Computed values

α-quartz silicon dioxide in P3221, trigonal, substitutional Zn impurity at the Si site (Zn_Si), μ_tot(q = +1) = 1 μB, μ_tot(q = 0) = 0 μB, q = +1 in a metastable atomic configuration; r2SCAN (remark: it has rearranged away from the named sites; the same atoms are lower as another defect; the spin is unsure; from an extrapolated curve; such values missed their lab check); Franck–Condon shift d_FC in charge state +1, from the geometry of charge state 0 0.81 eV
free-standing (001) slab of polar orthorhombic (Pca21) ZrO2 with 8 cation layers, polar c axis, 27 Å² surface cell with 2 H2O adsorbed per face and 1 H⁺ moved from the P+ face to the P− face; r2SCAN+rVV10 (remark: not checked against measurements); effective coordination number (ECN) in cation layer 7, counting from the positively polarised face 6.7; effective coordination number (ECN) in cation layer 8, counting from the positively polarised face 6.7
polar orthorhombic (Pca21) Hf0.5Zr0.5O2 with Mg on 3.12% of the cation sites and compensating vacancies on 1.56% of the O sites, (001) film at +2% biaxial strain, one quasi-random Zr16Hf15MgO63 cell, lowest unconstrained path found for polarization reversal in 32 formula units; HSE06 on r2SCAN+rVV10 geometries; computed band gap (at the transition state) 5.27 eV
0.25 ML O(hcp)/Ru(0001) in the (2×2) phase, reaction RuCp2 → Ru(C5H5)* + C5H5* (dissociative adsorption), slab model with a 1.01 nm² lateral cell; r2SCAN+rVV10; zero-point vibrational contribution to ΔE_ads in the pre-reaction state 0.01 eV; ZPE correction to the reaction energy, separated reactants → product -0.08 eV
non-crystalline Al2O3 with 7.2 surface OH groups per square nanometer, reaction O-[C3H9Si]* + WCl5 → O-WCl4* + [C3H9Si]Cl at a full inhibitor layer of (dimethylamino)trimethylsilane (bound by SiMe3(NMe2) + H* → SiC3H9* + C2H7N; 2.7 per nm²), 1.11 nm² of surface per supercell; r2SCAN+rVV10 (remark: one patch of a glass that a learned potential made; the slab has a lower form); reacting Si-Cl distance at the transition state 2.46 Å; reacting W-O distance at the transition state 1.91 Å; reacting Si-O distance at the transition state 2.25 Å; reacting W-Cl distance at the transition state 2.41 Å
β-Si3N4(0001) with 6.0 F and 6.0 NH per nm², surface N atom (bonded to 2 Si, and to F of the adsorbate; 2.8 Å below the adsorbate-free surface's top heavy atom) beside reacted F2 (split into F (on N) and F (on Si)), coverage 0.67 per nm²; r2SCAN ΔSCF on r2SCAN+rVV10 geometries (remark: its lab check passed, but had no case like this; other products may be lower; less sure, as electrons probably drifted into a level that the hole pulls down); N 1s core-level binding energy (CLBE, from the surface's pre-adsorption vacuum level, aligned to one measured peak) 404.73 eV; ΔBE(N 1s) vs. the substrate peak 2.02 eV; final-state (screening) contribution to the N 1s binding energy shift from the substrate line -0.22 eV
BN in F-43m, N on B's site, in its lowest form at each charge; HSE06 (remark: not checked against measurements); lowest eigenvalue of the elastic dipole tensor in charge state +1, with the Fermi level at the VBM (positive for lattice expansion) -4.1 eV; elastic dipole P_mid (intermediate eigenvalue, positive for outward expansion of the crystal), charge +1, E_F = VBM -4.1 eV; largest principal value of the elastic dipole tensor in charge state +1 with the Fermi level at the VBM (positive for lattice expansion) 18.4 eV
amorphous phase of In-Ga-Zn-O with 1:2:1 cation stoichiometry, O atom (bonded to 1 In and 2 Ga; to 1 In and 3 Ga without the defect; 2.98 Å from the defect) at an O vacancy holding one H (charge -1; as H on metal; the missing O was bonded to 1 In and 2 Ga; nearest metals In at 1.6 Å, Ga at 1.7 Å, Ga at 2.0 Å, Zn at 3.4 Å and In at 3.8 Å); r2SCAN (remark: such values missed their lab check; a learned potential made the glass; metals trap two of the electrons, and in HSE06 such forms are almost never as stable as charge +1); ¹⁷O quadrupole coupling constant (C_Q) 4.80 MHz; electric-field-gradient (EFG) asymmetry η 0.87
wurtzite BeO containing 41.7 at.% zinc relative to total cations, no applied stress, one SQS realization with cell contents Be28Zn20O48, uniformly poled (one domain); r2SCAN (remark: not checked against measurements); stiffness matrix element C11 287 GPa; stiffness matrix element C12 125 GPa; stiffness matrix element C13 114 GPa; stiffness matrix element C33 330 GPa; stiffness matrix element C44 77 GPa
isolated Ar⁰–Kr⁰ atom pair, lowest potential curve found, separated-atom asymptote set to zero; scalar-relativistic MP2 (remark: the same calculation in r2SCAN missed its lab check on noble gases' repulsion below 80 eV); V(r = 0.4 Å) 2359.2 eV; V(r = 0.45 Å) 1719.7 eV; V(r = 0.5 Å) 1248.4 eV; V(r = 0.6 Å) 711.2 eV; V(r = 0.7 Å) 445.3 eV; V(r = 0.8 Å) 295.5 eV
a-InGaZnO4 (cooling rate 3 K/ps), In atom (neighbours O at 2.00, 2.01, 2.20, 2.21 and 2.39 Å; nearest metal Zn at 3.08 Å; 3.88 Å from the defect) at an O vacancy (charge +2; the missing O was bonded to 2 Ga and 1 Zn; nearest metals Ga at 1.9 Å, Ga at 2.0 Å, Zn at 2.7 Å, Zn at 2.8 Å and Zn at 3.2 Å); HSE06 ΔSCF on r2SCAN geometries (remark: not checked against measurements; a learned potential made the glass; without the cell's charged background, about 0.2 eV higher per unit of positive charge); In 3d core-level shift (CLS) from the mean In binding energy in the pristine film 0.27 eV
amorphous Ga-Zn oxide (Ga:Zn = 5:1), Zn atom (bonded to 4 O at 1.94 to 2.04 Å), defect-free, quenched sample 2; LAK on r2SCAN geometries (remark: such values missed their lab check; a learned potential made the glass); ⁶⁷Zn quadrupolar coupling constant C_Q -16.5 MHz
fluorinated ZnO(10-10) in the wurtzite structure, 11.9×10¹⁴ F/cm², reaction Zn(CO)* + 2 F* → Zn vacancy + ZnF2(CO)(g) at a top Zn atom (originally bonded to 4 F and 1 O), periodic surface cell, 1.34 nm² in area; r2SCAN+rVV10 (remark: not checked against measurements; the surface is metastable, as it has a lower form); etch product desorption energy 2.84 eV
amorphous-phase Ga2O3, O atom (bonded to 3 Ga; 3.14 Å from the defect) at an O vacancy (charge 0; the missing O was bonded to 3 Ga; nearest metals Ga at 1.5 Å, Ga at 1.7 Å, Ga at 2.2 Å, Ga at 3.3 Å and Ga at 3.5 Å); r2SCAN (remark: such values missed their lab check; a learned potential made the glass); ¹⁷O quadrupole coupling constant (C_Q) 5.98 MHz; electric-field-gradient (EFG) asymmetry η 0.39
wurtzite GaN with Li on 8.33% of the cation sites and Nb on 8.33% of the cation sites, stress-free, one quasi-random Ga40Li4Nb4N48 cell, single domain; LDA (remark: not checked against measurements); piezoelectric stress constant e33 0.92 C/m²; piezoelectric stress constant e31 -0.51 C/m²; piezoelectric stress constant e15 -0.25 C/m²; piezoelectric stress constant e31,f of a clamped thin film -0.82 C/m²
isolated Nb⁰–Hf⁰ atom pair, lowest potential curve found, separated-atom asymptote set to zero; scalar-relativistic MP2 (remark: not checked against measurements; lacks spin-orbit coupling, which matters here; less sure, as one determinant describes the pair poorly; far from CCSD(T), as second order isn't enough); V(r = 1.8 Å) -1.503 eV